Ti2Fe2Co2AlGa (space group P-4m2) was studied in MACE-MPA-0 (machine-learned potential), where its bulk modulus equals 187 GPa.
Within HSE06 hybrid DFT, AgMnZnAsTe4 (space group I-4) is found to have a largest spin moment on one atom of 4.461 μB.
Sr2IrNi (space group R3m, No. 160) was studied in PET-OMat-S (machine-learned potential), where its elastic constant C11 equals 94.31 GPa, its elastic constant C12 equals 36.75 GPa, its elastic constant C13 equals 0.12 GPa, its elastic constant C33 equals 0.04 GPa and its elastic constant C44 equals 0.00 GPa.
PtAuAs2 (space group P-3m1, No. 164) was studied in r2SCAN meta-GGA, where its density of states within about 0.2 eV of the Fermi level equals 0.428 states/eV per atom and its mean Fermi velocity equals 6.166 10⁵ m/s.
Within HSE06+D3(BJ), C8H18N4O6 (space group P21/c) is found to have a calculated smallest direct gap of 5.329 eV and a hole mass (harmonic mean over directions) of 4.796 m_e.
Within r2SCAN meta-GGA, TaNbS5 (space group P4/nmm, No. 129) (remark: doubtful: it relaxed to a cell whose proportions differ from the given one's by over 8%) is found to have an energy of formation of -0.8 eV per atom.
Sc5In4Ge (space group P4/mmm, No. 123) (biaxially strained by +1.5% in the (110) plane) was studied in PET-OMat-S (machine-learned potential), where its volume equals 22 Å³ per atom.
Sr3Mg2Bi4 (space group C2/m) was studied in MACE-MPA-0 (machine-learned potential), where its volume equals 34 Å³ per atom.